First-principles data

Compound & Symmetry & Case & Theory & Remark & Result \\
\hline
La2Rh & R-3m & - & DFT (PBEsol) & doubtful: it relaxed to a cell whose proportions differ from the given one's by over 8% & min. optical phonon freq. at Γ (imag. as negative) 74.54 1/cm \\
WIrO4 & Cmmm & - & DFT (PBEsol) & - & min. optical phonon freq. at Γ (imag. as negative) 111.1 1/cm \\
TiV2Ru & F-43m & at 6 GPa & HISS & - & min. optical phonon freq. at Γ (imag. as negative) 172.5 1/cm \\
GaAl3AsSb3 & Amm2 & - & DFT (r2SCAN) & - & min. optical phonon freq. at Γ (imag. as negative) 52.54 1/cm \\
NiAu2CuSn2 & Immm & at 8 GPa & DFT (r2SCAN) & - & min. optical phonon freq. at Γ (imag. as negative) 56.54 1/cm \\
In2Si2O7 & C2/m & -2.4% uniaxial strain along [010] & DFT (r2SCAN) & - & min. optical phonon freq. at Γ (imag. as negative) 110.8 1/cm; average high-frequency dielectric constant 3.224; static refractive index n(0) averaged over directions 1.796 \\
MgVI4 & R-3m & +3.6% uniaxial strain along [11-20], other dimensions held & HSE06+D3(BJ) & - & min. optical phonon freq. at Γ (imag. as negative) 20.18 1/cm \\
CsNaLa2O4 & P-6m2 & - & DFT (PBEsol) & - & min. optical phonon freq. at Γ (imag. as negative) 21.21 1/cm; average high-frequency dielectric constant 4.048; static refractive index n(0) averaged over directions 2.012; extraordinary minus ordinary refractive index -0.183 \\
CdBi2PbO6 & R3 & - & hybrid DFT (HSE06) & - & min. optical phonon freq. at Γ (imag. as negative) 74.57 1/cm \\
Ag2PbI4 & C2/m & - & GFN1-xTB (tight binding) & doubtful: it relaxed to a cell whose proportions differ from the given one's by over 8% & min. optical phonon freq. at Γ (imag. as negative) 27.64 1/cm \\
PdAu2Sn4 & R-3m & +3% uniaxial strain along [0001], other dimensions held & PET-MAD-S 1.6 (machine-learned potential) & - & min. optical phonon freq. at Γ (imag. as negative) 25.56 1/cm \\
KB2BiO6 & R-3 & - & SevenNet-l3i5 (machine-learned potential) & - & min. optical phonon freq. at Γ (imag. as negative) 98.64 1/cm \\
W2MoGeC4 & P3m1 & - & DFT (PBEsol) & - & min. optical phonon freq. at Γ (imag. as negative) 45.67 1/cm \\
MgGeP2 & P-4m2 & - & DFT (r2SCAN) & - & min. optical phonon freq. at Γ (imag. as negative) 107.9 1/cm; isotropic average of the lattice thermal conductivity tensor at room temperature 30.98 W m⁻¹ K⁻¹; lattice thermal conductivity perpendicular to the c axis at room temperature 34.98 W m⁻¹ K⁻¹; c-axis component of the lattice thermal conductivity tensor at room temperature 22.99 W m⁻¹ K⁻¹; Tr(κ_L)/3 at room temperature with zero isotopic mass variance 33.14 W m⁻¹ K⁻¹ \\
InGaAl3As5 & R3m & - & PET-MAD-S 1.6 (machine-learned potential) & - & min. optical phonon freq. at Γ (imag. as negative) 41.26 1/cm; isotropic average of the lattice thermal conductivity tensor at room temperature 24.13 W m⁻¹ K⁻¹; lattice thermal conductivity perpendicular to the c axis at room temperature 29.86 W m⁻¹ K⁻¹; c-axis component of the lattice thermal conductivity tensor at room temperature 12.67 W m⁻¹ K⁻¹; Tr(κ_L)/3 at room temperature with zero isotopic mass variance 24.27 W m⁻¹ K⁻¹ \\
Ag2GeS2Te & Cmc2_1 & - & hybrid DFT (HSE06) & - & min. optical phonon freq. at Γ (imag. as negative) 29.56 1/cm \\
Be3Zn5S8 & P3m1 & - & DFT (r2SCAN) & - & min. optical phonon freq. at Γ (imag. as negative) 39.29 1/cm; lattice thermal conductivity perpendicular to the c axis at room temperature 17.73 W m⁻¹ K⁻¹; Tr(κ_L)/3 at room temperature with zero isotopic mass variance 16.95 W m⁻¹ K⁻¹ \\
HfZrS4 & P2/m & - & r2SCAN+D3(BJ) & - & min. optical phonon freq. at Γ (imag. as negative) 21.29 1/cm \\
MoS3 & Imma & +2% biaxial strain in the (001) plane, other dimensions held & CHGNet 0.3.0 (machine-learned potential) & - & min. optical phonon freq. at Γ (imag. as negative) -228.7 1/cm \\
Nb3Ta & Fm-3m & - & PET-MAD-S 1.6 (machine-learned potential) & - & min. optical phonon freq. at Γ (imag. as negative) 111.2 1/cm \\
Ta2CoAl3 & R-3m & +1% uniaxial strain along [11-20], other dimensions held & hybrid DFT (HSE06) & - & min. optical phonon freq. at Γ (imag. as negative) 104.5 1/cm \\
Mg6TiO8 & Fm-3m & +1.5% uniaxial strain along [001] & hybrid DFT (HSE06) & - & min. optical phonon freq. at Γ (imag. as negative) 183.4 1/cm \\
HgZn4S4Se & R3m & - & DFT (PBEsol) & - & min. optical phonon freq. at Γ (imag. as negative) 20.96 1/cm \\
HfZr2Rh6Ga3 & Immm & at 7.5 GPa & SevenNet-0 (machine-learned potential) & - & min. optical phonon freq. at Γ (imag. as negative) 63.34 1/cm \\
Sb2Se2Te & R-3m & +1.5% shear strain between [11-20] and [0001] & HSE06+D3 & - & min. optical phonon freq. at Γ (imag. as negative) 44.96 1/cm \\
Y2CuZnAs2O2 & P-4m2 & +2.4% biaxial strain in the (110) plane & hybrid DFT (HSE06) & - & min. optical phonon freq. at Γ (imag. as negative) 39.82 1/cm \\
Mo3W & Fm-3m & - & DFT (PBEsol) & - & min. optical phonon freq. at Γ (imag. as negative) 176.9 1/cm \\
SrLa2S2F4 & I4/mmm & +1% biaxial strain in the (001) plane, other dimensions held & hybrid DFT (HSE06) & - & min. optical phonon freq. at Γ (imag. as negative) 70.17 1/cm \\
NbPtAl2 & P4/mmm & +0.75% uniaxial strain along [001] & DFT (PBEsol) & - & min. optical phonon freq. at Γ (imag. as negative) 87.59 1/cm \\
Li3AsSe4 & P-43m & - & DFT (PBEsol) & - & min. optical phonon freq. at Γ (imag. as negative) 60.04 1/cm; isotropic average of the lattice thermal conductivity tensor at room temperature 2.957 W m⁻¹ K⁻¹; Tr(κ_L)/3 at room temperature with zero isotopic mass variance 3.025 W m⁻¹ K⁻¹ \\
CsNa2RhCl6 & R-3 & at 4 GPa & DFT (PBEsol) & - & min. optical phonon freq. at Γ (imag. as negative) 54.81 1/cm; average high-frequency dielectric constant 3.356; static refractive index n(0) averaged over directions 1.832; extraordinary minus ordinary refractive index -0.070 \\
NaAgO2 & C2/c & - & DFT (LDA) & - & min. optical phonon freq. at Γ (imag. as negative) 105.6 1/cm \\